{"compound": "In3BP4", "space_group": "P-43m", "method": "DFT-LDA", "calculated band gap [eV]": 0.48}